transition-state theory on rev-vdW-DF2//r²SCAN+rVV10 run on amorphous Si3N4 with 4.3 NH2 and 4.3 NH per nm², tricarbonyl(2,3-dimethylbutadiene)ruthenium adsorbed on a full inhibitor layer of acetylacetone (enol) (bound by Hacac + NH2* → C5H7O2* + NH3; 3.4 per nm²), less one molecule per cell,, 1.16 nm² cell (remark: not checked against measurements; one patch of a glass that a learned potential made; the slab has a lower form; with estimated vibrations) finished: Arrhenius activation energy of molecular desorption (250 °C) = 0.60 eV, log10 of the rate constant of molecular desorption in s⁻¹ (150 °C) = 11.3, log10 of the rate constant of molecular desorption in s⁻¹ (250 °C) = 12.7
transition-state theory on rev-vdW-DF2//r²SCAN+rVV10 run on amorphous SiO₂ with a methylated surface, used as a model of SiOCH, having 2.8 Si-CH₃ and 1.4 OH per square nanometer, methanesulfonic acid adsorbed, cell footprint 1.45 nm² (remark: not checked against measurements; one patch of a glass that a learned potential made; the slab may have a lower form) finished: Arrhenius activation energy of molecular desorption (250 °C) = 0.81 eV, log10 of the rate constant of molecular desorption in s⁻¹ (150 °C) = 8.0, log10 of the rate constant of molecular desorption in s⁻¹ (250 °C) = 9.9, log10 of the rate constant of molecular desorption in s⁻¹ (350 °C) = 11.1, log10 of the rate constant of molecular desorption in s⁻¹ (450 °C) = 12.0
transition-state theory on r²SCAN+rVV10 run on amorphous Ta2O5 with 4.7 OH per nm², H2 adsorbed on a full inhibitor layer of butylphosphonic acid (bound by BuPO3H2 + OH* → PC4H10O3* + H2O; 4.7 per nm²), 1.27 nm² cell (remark: this method missed its lab check on layers' densities and losses; one patch of a glass that a learned potential made; the reference surface relaxed to a lower form; the slab has a lower form) finished: Arrhenius activation energy of molecular desorption (250 °C) = 0.05 eV, log10 of the prefactor of molecular desorption in s⁻¹ (250 °C) = 13.4, log10 of the rate constant of molecular desorption in s⁻¹ (150 °C) = 12.8, log10 of the rate constant of molecular desorption in s⁻¹ (250 °C) = 12.9, log10 of the rate constant of molecular desorption in s⁻¹ (350 °C) = 13.0, log10 of the rate constant of molecular desorption in s⁻¹ (450 °C) = 13.0
transition-state theory on optB88-vdW//r²SCAN+rVV10 run on amorphous HfO₂ surface with an OH density of 6.7 nm⁻², HfCl4 adsorbed on a full inhibitor layer of ethanethiol (bound by EtSH + OH* → C2H5S* + H2O; 3.3 per nm²), less one molecule per cell,, cell footprint 1.19 nm² (remark: not checked against measurements; one patch of a glass that a learned potential made; with estimated vibrations) finished: Arrhenius activation energy of molecular desorption (250 °C) = 1.95 eV, log10 of the rate constant of molecular desorption in s⁻¹ (150 °C) = -5.1, log10 of the rate constant of molecular desorption in s⁻¹ (250 °C) = -0.6, log10 of the rate constant of molecular desorption in s⁻¹ (350 °C) = 2.4